Task: estimate the HSE result for a neutral vacant rubidium site in monoclinic Rb2Se5 [C2/m] (cell size N_atoms = 28).
Answer: computed max. energy gap near E_F 1.639 eV and computed E_gap (HOMO-LUMO) 0.000 eV

Task: estimate the GGA-PBEsol result for tetragonal Ti3Hf2CN4 [I4mm].
Answer: lowest q = 0 optical phonon frequency ν_opt (minus sign if imaginary) 111.8 cm⁻¹

Q: What does HSE give for antimony substituting for bismuth in monoclinic Bi2In2Ba2P [C2/m] (1 in every 8 substituted)?
A: The substitution energy is -0.06 eV.

Q: What does BEEF-vdW give for a rhombohedral Co3Ti(0001) slab [R-3m] (6.1 Å thin film) (remark: doubtful: it includes the strain energy of another functional's geometry)?
A: The surface energy is 2.25 J/m^2.

Q: What does r²SCAN give for the (100) surface of Pb4SnSe2Te3 [Imm2] (8.9 Å film)?
A: The computed minimum vertical band gap is 1.075 eV.

Task: estimate the HSE result for tetragonal Al2GeTe [I-42d].
Answer: lattice parameter a 5.984 angstrom, lattice parameter c 11.98 angstrom, ρ_calc 3.937 g/cm^3, mean nearest-neighbour distance 2.528 angstrom and minimum interatomic distance 2.456 angstrom

Task: estimate the HSE result for iodine substituting for selenium (next to 3 Cd and 3 Pb) in monoclinic CdPb4Se2Te3 [Cm] (1 in every 6 substituted).
Answer: substitution energy 0.61 eV

Q: What does PBEsol+DMFT give for the (010) surface of V2FePt3 [Cmmm] (11.3 Å film) (remark: not the ground state)?
A: The largest long-lived d-shell local moment in the paramagnetic state is 2.385 μ_B and the max. d-shell μ_inst is 2.834 μ_B.

Q: What does r²SCAN give for Cs4Pb2Cl4IBr3 [Amm2]?
A: The atomic volume is 42.2 Å^3/atom.

Q: What does vdW-DF-cx give for triclinic ordered Sr0.25Ca1.75Ni [P1]?
A: The DOS near E_F (about ±0.4 eV) is 0.810 states/eV per atom.

Q: What does r2SCAN+SOC give for neutral antisite lanthanum on the niobium sublattice in tetragonal Al4Nb2La [I4/mmm] (relative to the pure elements, supercell of 28 atoms)?
A: The E_f is 1.14 eV.

Q: What does MS-B86bl give for trigonal AuPdSb2 [P-3m1]?
A: The DOS near E_F (about ±0.2 eV) is 0.412 states/eV per atom and the average v_F is 7.637 10⁵ m/s.

Task: estimate the GGA-PBEsol result for cubic PdRuCr6 [Pm-3].
Answer: lattice parameter a 4.593 angstrom, ρ_calc 8.904 g/cm^3, mean nearest-neighbour distance 2.285 angstrom and average distance between Cr and its 14 nearest neighbours 2.669 angstrom

Q: What does PET-MAD-S 1.6 (machine-learned potential) give for triclinic Bi6SbAs3Se4 [P1]?
A: The atomic volume is 30.2 Å^3/atom.

Task: estimate the r²SCAN result for a tetragonal PdIr4Nb5(101) slab [P4/mmm] (5.6 Å thin film).
Answer: computed energy band gap 0.00 eV

Task: estimate the HISS result for monoclinic Al4InAs2Sb3 [Cm].
Answer: computed max. energy gap near E_F 1.731 eV and computed E_gap (HOMO-LUMO) 1.731 eV

Q: What does HISS give for a neutral oxygen interstitial in orthorhombic Ni6PtMn5 [Pmmm] (cell size N_atoms = 24)?
A: The total magnetization of the cell is 50.3 μ_B.

Task: estimate the GGA-PBEsol result for a neutral vacant indium site in tetragonal Al5In2Sb7 [I-4m2] (cell size N_atoms = 28).
Answer: computed E_gap (HOMO-LUMO) 0.000 eV

Task: estimate the r²SCAN result for a tetragonal Sc4PS4(110) slab [I4/m] (5.8 Å thin film).
Answer: mean nearest-neighbour distance 2.478 angstrom, distance between the top and bottom atomic planes of the slab 5.395 angstrom and minimum interatomic distance 2.436 angstrom

Task: estimate the MACE-MPA-0 (machine-learned potential) result for tetragonal Ga3Mn [P4_2/mnm] (remark: without LO-TO splitting).
Answer: highest Γ-point phonon frequency 265 cm⁻¹

Task: estimate the mBEEF result for a (110) film of FeP4 (slab thickness of about 9 Å).
Answer: electron affinity 4.67 eV

Task: estimate the r2SCAN+SOC result for tin substituting for zinc in rock-salt ZnO (1 in every 27 substituted).
Answer: substitution energy 2.92 eV

Task: estimate the vdW-DF-cx result for the (101) surface of Ag2Cu3 [P4/nmm] (11.3 Å film).
Answer: electron work function 4.26 eV

Q: What does GGA-PBEsol give for molybdenum substituting for hafnium (14-fold site) in trigonal CoHf6P2 [P31m] (1 in every 18 substituted)?
A: The substitution energy is 0.43 eV.